First-principles data

crystal, space group, method, K_0 [GPa], observed
Nd2Ni2S, R-3m, DFT-r2SCAN, 91, -
AlSiCN, P3m1, r2SCAN+rVV10, 219, -
Hf2CP, P63/mmc, DFT-r2SCAN, 192, -
Ti4TaC5, I4/m, DFT-r2SCAN, 279, -
CoPt2, P63/mmc, DFT-r2SCAN, 233, -
CsPaAsP, R-3m, DFT-r2SCAN, 44, -
alpha-quartz-type GaAsO4, P3_121, r2SCAN+rVV10, 40, -
Zn3V2O8, P-1, DFT-r2SCAN, 77, "Zn3V2O8 (kagome staircase): bulk modulus = 120 GPa (powder, 298 K, XRD compression)"
BaMg3Ga2Ge2O10ClF, P2_1, DFT-r2SCAN, 89, -
Nb2VO3, P4/mmm, DFT-PBEsol, 260, -
Ti4Co7Ge4, Fd-3m, DFT-r2SCAN, 185, -
Ni9Pd2B10, C2/m, DFT-r2SCAN, 251, -
MnGa3Nb11WO36, P1, DFT-r2SCAN, 78, -
Fe2NiPt2Cu, Fdd2, DFT-r2SCAN, 207, -
CuAg5Zn4Al2, Pmm2, DFT-PBEsol, 114, -
KTlZnB2O5, P-1, DFT-r2SCAN, 28, -
Hf5Sb3As, P6_3/mcm, DFT-r2SCAN, 127, -
Mg3Zn15Ge2F40, P1, DFT-r2SCAN, 95, -
CaAl2S4, P-3m1, r2SCAN+rVV10, 41, -
LiCaAs, Pnma, r2SCAN+rVV10, 47, -
Rb2Mg3Mo6O16, P6_3/mmc, DFT-r2SCAN, 116, -
NbBe3, R-3m, r2SCAN+rVV10, 160, -
CsCdP, Cmcm, DFT-r2SCAN, 14, -
LiPtRhO4, P2_1/m, DFT-r2SCAN, 120, -